Computed values

Within r2SCAN, PtCu2Al (space group I-4m2) is found to have an electronic density of states near the Fermi level (within about 0.2 eV) of 0.321 states/eV per atom and an average Fermi velocity of 8.325 10⁵ m/s.